Computed values

Hf3ON (R3m); DFT-HSE06; theoretical band gap E_g: 0.00 eV
wolframite InTaO4 (P2/c), +1% biaxial strain in the (001) plane, other dimensions held; DFT-r2SCAN; theoretical band gap E_g: 4.14 eV
Sc2SSe2 (Immm), (001) biaxial strain, ε_∥ = +3%, ε_⊥ = 0; DFT-HSE06; theoretical band gap E_g: 1.58 eV
Li2GeMoN4 (I-4), (001) biaxial strain, ε_∥ = +2%, ε_⊥ = 0; DFT-HSE06; theoretical band gap E_g: 2.75 eV